DFT results

When Hf3CO2 (Immm) (+2% biaxial strain in the (001) plane, other dimensions held) is calculated with DFT-r2SCAN, the density of states within about 0.2 eV of the Fermi level is 0.293 states/eV per atom, the energy relative to the unstrained cell is 16.10 meV/atom and the mean in-plane stress, positive in tension is 10.09 GPa.